{"compound": "Au1 Bi2 Ga1", "space_group": "R3m, no. 160", "method": "SevenNet-l3i5 (machine-learned potential)", "bulk elastic modulus [GPa]": 41}